Computed values

PBEsol run on molybdenum zirconium niobium nitride MoZr3Nb2N6 (space group P-6m2) finished: average volume per atom = 10.9 Å³ per atom
HSE06 run on lithium strontium antimonide Li4SrSb2 (space group R-3m) finished: computed direct band gap = 2.049 eV
TASK run on ZnHgCd2STe3 (space group Amm2) finished: electron band mass = 0.14 m0
rev-vdW-DF2 run on GaInPAs (space group R3m) finished: computed band gap = 0.00 eV